{"compound": "NbOsLi₂O₆", "space_group": "Pnn2", "method": "r²SCAN", "average volume per atom [Å3/atom]": 11}